Calculated properties

* KCuInCl6 (C2): r2SCAN+rVV10 magnetization M 0.1 μ_B/atom
* RhGa3 (P42/mnm): r2SCAN ε_2^inter(0.5 eV) 34, ε_2^inter(0.75 eV) 44, ε_2^inter(1 eV) 26, ε_2^inter(1.25 eV) 17, ε_2^inter(1.5 eV) 12, ε_2^inter(2 eV) 23
* CaGa4O7 (C2/c): GW (G0W0 from r2SCAN) computed E_g^dir 5.33 eV, QP weight at the VBM 0.77, quasiparticle weight at the conduction band minimum 0.85, computed SOC-corrected band gap 5.31 eV, computed min. direct gap (incl. SOC) 5.33 eV
* Ca2B8O15 (P-1): r2SCAN spontaneous magnetization 0.044 T